C16H12N4O22Rb2U (No. 2) by r²SCAN+U => per-atom electron population of the occupied Rb(4p) states 6.0, barycentre of the filled part of the Rb 4p band referenced to the valence band edge E_v -8.15 eV, per-atom electron population of the occupied U(6d) states 1.7, barycentre of the filled part of the U 6d band referenced to the valence band edge E_v -3.39 eV, per-atom electron population of the occupied U(5f) states 2.6, barycentre of the filled part of the U 5f band referenced to the valence band edge E_v -1.77 eV
La12Co6Pd (No. 204) by DFT-r2SCAN => magnetization M 0.0 μ_B/atom